First-principles data

Calculations on the Pb 4f core level of tetragonal PbO (reference: lead, in space group 225) with r²SCAN yield a binding energy from the valence band top of 136.82 eV, a binding energy shift of -0.08 eV, an initial state part of the shift of -1.40 eV and a screening part of the shift of 1.32 eV.

With r²SCAN, we obtain for TiAuGa [F-43m] a highest polar longitudinal frequency of 245 cm-1.

With r2SCAN+rVV10 and r2SCAN, we obtain for alpha-PtO2 [P6_3mc] a strongest infrared line of 565 cm-1, a strongest infrared line's intensity of 730 km/mol, a total infrared intensity of 1472 km/mol and a highest polar longitudinal frequency of 651 cm-1.

With r²SCAN, we obtain for CaMg6ZnO8 [P4/mmm] a vibrational free energy (50 K) of 66 meV/atom, a vibrational free energy (100 K) of 66 meV/atom, a vibrational free energy (200 K) of 59 meV/atom, a vibrational free energy (298 K) of 46 meV/atom, a vibrational free energy (600 K) of -32 meV/atom and a vibrational free energy (1000 K) of -190 meV/atom.

With r2SCAN+rVV10, we obtain for AgInSeS [Cc] (at 300 K) a lattice thermal conductivity (a) of 0.48 W/(m K), a lattice thermal conductivity (b) of 0.42 W/(m K) and a lattice thermal conductivity (c) of 0.56 W/(m K).

Calculations on Mg2HfO4 [C2/m] with r²SCAN yield a rms displacement along one axis at 0 K (Mg) of 0.049 Å, a rms displacement along one axis at 0 K (Hf) of 0.029 Å and a rms displacement along one axis at 0 K (O) of 0.054 Å.

With r²SCAN, we obtain for BiPdSbO6 [P312] an energy above hull of 0.0 meV/atom, a cohesive energy of 4.05 eV/atom, a density of 7.46 g/cm³ and a formation energy with spin-orbit coupling of -1.098 eV/atom.

Calculations on monoclinic AgSCN with r²SCAN yield a strongest infrared line of 2177 cm-1, a strongest infrared line's intensity of 607 km/mol, a total infrared intensity of 1112 km/mol and a highest polar longitudinal frequency of 2196 cm-1.